Computed values

unsupported (100) nanosheet comprising 6 cationic layers of antipolar Pbca-HfO₂, indexed on a 10.0 × 5.2 × 5.0 Å cell, with 1 × (O replaced by 2 F) on each face per 26 Å² cell
functional: r²SCAN+rVV10
remark: not checked against measurements
effective coordination number (ECN) in cation layer 1 from the surface, top and bottom averaged: 5.8
effective coordination number (ECN) in cation layer 2 from the surface, top and bottom averaged: 6.8
effective coordination number (ECN) in cation layer 3 from the surface, top and bottom averaged: 6.9

a free-standing (111) film of 4 cation layers cut from non-polar orthorhombic (Pbcn) Hf0.5Zr0.5O2, indexed on a 4.9 × 5.7 × 5.2 Å cell, Hf and Zr in alternate planes, bare
functional: r²SCAN+rVV10
remark: not checked against measurements; it may have no barrier to the lower form; only metastable
ECoN in cation layer 1 (numbered from the side with the higher vacuum level): 4.9
ECoN in cation layer 2 (numbered from the side with the higher vacuum level): 5.8
ECoN in cation layer 3 (numbered from the side with the higher vacuum level): 5.8
ECoN in cation layer 4 (numbered from the side with the higher vacuum level): 4.9

free-standing (111) slab of monoclinic (P21/c) ZrO₂ with 5 cation layers, with 1 HF taken up on each face per 49 Å² cell
functional: r²SCAN+rVV10
remark: not checked against measurements
effective coordination number (ECN) in cation layer 1 from the surface, top and bottom averaged: 5.8
effective coordination number (ECN) in cation layer 2 from the surface, top and bottom averaged: 6.6
effective coordination number (ECN) in cation layer 3 from the surface, top and bottom averaged: 6.7